Simulation summary

TlBi (P21/m) by phonons alone in r²SCAN, at 300 K → mean free path of electrons at 300 K in r2SCAN 2.7 nm
YNbB4 (Pmmm), (010) surface plane by r²SCAN → work function 2.36 eV
Li4CdP2 (Cc) by r²SCAN+rVV10 → bulk modulus 51 GPa
LiPtGa (P63/mmc), (0001) surface by r²SCAN → work function 3.55 eV
r-BN (R3m), temperature: 300, bands: hse06, carriers: holes, doping: 19 by strained cells' levels (r²SCAN, without spin-orbit coupling) → holes' deformation potential 2.6 eV
LaGeBO5 stillwellite (P31) by r²SCAN → magnetic moment 0.00 μB/atom
Hg2GaCl5 (P2/c) by r²SCAN+rVV10 → density 4.98 g/cm³, cohesive energy 2.45 eV/atom
MgCd2As2 (P-3m1) by r²SCAN+rVV10 → volume 22.0 Å³/atom
Y3As2Se (Immm) by r²SCAN → volume 24.4 Å³/atom
alpha-Ti2Be17, spin-orbit: if heavy by r²SCAN with the coupling to phonons → Sommerfeld coefficient γ in r2SCAN, with any correction for spin-orbit coupling 10.60 mJ/(mol K²)
SrBi2O4 (C2/m) by r²SCANh → magnetic moment 0.00 μB/atom
V3Ni2SiO (Fd-3m) by r²SCAN → shear modulus 139 GPa, Young's modulus 339 GPa
Cu2MgGeO4 (P2/m), temperature: 300 by r²SCAN → lattice thermal conductivity in its best direction at 300 K by the Boltzmann equation in r2SCAN 39.27 W/(m K), mean lattice thermal conductivity with one isotope of each element at 300 K by the Boltzmann equation in r2SCAN 24.45 W/(m K), share of the heat-carrying phonons' scattering that is by four-phonon collisions at 300 K by the Boltzmann equation in r2SCAN 13.7 %, free path beyond which half of the heat is carried at 300 K by the Boltzmann equation in r2SCAN 97.2 nm, lattice thermal conductivity along a at 300 K by the Boltzmann equation in r2SCAN 13.84 W/(m K), lattice thermal conductivity along b at 300 K by the Boltzmann equation in r2SCAN 18.25 W/(m K)
LiInSe2 (I41/amd) by r²SCAN+rVV10 → magnetic moment 0.00 μB/atom
Cu2BeSiS4 (Pmn21) by r²SCAN → calculated band gap 1.92 eV
half-Heusler ZrRhBi by r²SCAN → magnetic moment 0.00 μB/atom
Pt2SeS (P-4m2), (110) surface plane by r²SCAN → surface energy 0.99 J/m2
CsAg2TaTe4 (Pna21) by r²SCAN → magnetic moment 0.00 μB/atom
Ca3La2C10 (Immm) by r²SCAN → contrast of the reflectance between polarisations at 633 nm 46 points, mean ε2 of the transitions between bands from 800 to 2500 nm 2.7, mean absorption of a small sphere in water from 700 to 1350 nm 44.2 μm² per μm³, mean absorption of a small sphere in water from 400 to 700 nm 5.3 μm² per μm³
Zn2WMo2O8 (Cmc21) by r²SCAN → bulk modulus 193 GPa
Ba5In2Se8 (Cmcm) by r²SCAN+rVV10 → volume 34.1 Å³/atom
Na6Cu3Ti2GeO12 (C2/m) by HSE06, on the structure from r²SCAN → electronic permittivity 3.86
NaAl(CN2)2 (C2/m) by B3LYP, of the electrons alone, at long wavelengths → birefringence 0.540, refractive index 1.747
SmScO3 (Pnma), (001) surface by r²SCAN → surface energy 1.52 J/m2
TaW2ReS8 (Amm2) by an independent-particle absorption spectrum (r²SCAN, shifted to HSE06's gap) → calculated height of the onset of absorption above the band gap 0.77 eV, birefringence at 589 nm 1.125, refractive index at 589 nm 3.64
PdBe3Al2 (P63/mmc) by GGA-PBEsol → formation energy -0.32 eV/atom
CuAl3Se (R-3m), spin-orbit: if heavy by r²SCAN → phonon-limited resistivity at 300 K along the best direction in r2SCAN, with any correction for spin-orbit coupling 48.70 μΩ cm, ratio of the highest to the lowest resistivity by direction in r2SCAN, with any correction for spin-orbit coupling 21.61, phonon-limited resistivity at 77 K by Ziman's formula in r2SCAN, with any correction for spin-orbit coupling 12.39 μΩ cm, rise of the phonon-limited resistivity with temperature at 300 K in r2SCAN, with any correction for spin-orbit coupling 0.363 % per K, Drude lifetime of the electrons at 300 K in r2SCAN, with any correction for spin-orbit coupling 12.8 fs, plasma energy in r2SCAN, with any correction for spin-orbit coupling 2.31 eV
BeO (F-43m), temperature: 300 by HSE → lattice thermal conductivity in its best direction at 300 K by the Boltzmann equation in HSE06 468.12 W/(m K), mean lattice thermal conductivity with one isotope of each element at 300 K by the Boltzmann equation in HSE06 478.10 W/(m K), share of the heat-carrying phonons' scattering that is by four-phonon collisions at 300 K by the Boltzmann equation in HSE06 5.1 %, free path beyond which half of the heat is carried at 300 K by the Boltzmann equation in HSE06 115.0 nm, lattice thermal conductivity along a at 300 K by the Boltzmann equation in HSE06 468.12 W/(m K), lattice thermal conductivity along b at 300 K by the Boltzmann equation in HSE06 468.12 W/(m K) [experiment: BeO (bromellite, P63mc): thermal conductivity = 370 W/(m K) (in the basal plane)]
In4C6Te5 (P-3m1) by r²SCAN+rVV10 → shear modulus 22 GPa, Young's modulus 58 GPa
BaCaAu4 (P6/mmm), (11-24) surface by r²SCAN → work function 3.04 eV
DyGaO3 (R3m), (01-12) surface plane by r²SCAN (remark: may be polar) → surface energy 1.34 J/m2
ZnIr2Se4 (Fd-3m), temperature: 300 by Boltzmann equation in the hybrid HSE06 → mean lattice thermal conductivity at 300 K by the Boltzmann equation in HSE06 19.83 W/(m K), lattice thermal conductivity in its worst direction at 300 K by the Boltzmann equation in HSE06 19.83 W/(m K), ratio of the best direction's lattice thermal conductivity to the worst's at 300 K by the Boltzmann equation in HSE06 1.00, mean width of the phonons, as a share of their frequency, at 300 K by the Boltzmann equation in HSE06 0.95 %, share of the lattice thermal conductivity that is tunnelling between modes at 300 K by the Boltzmann equation in HSE06 0.97 %